First-principles data

compound; space group; case; functional; calculated minimum direct band gap [eV]; experiment
AgGaSeTe; #9; -; GW (G₀W₀@PBE); 0.877; -
lanthanum tantalum oxide LaTaO4; #115; -; LDA (VWN); 2.588; -
zinc oxide ZnO; -; +4.5% shear strain between [11-20] and [0001]; GW (G₀W₀@PBE); 2.053; unstrained ZnO (wurtzite, P63mc): band gap = 3.2 eV
Ge5SiN8; Pm; +1% uniaxial strain along [001]; PBEsol+D3(BJ); 2.131; -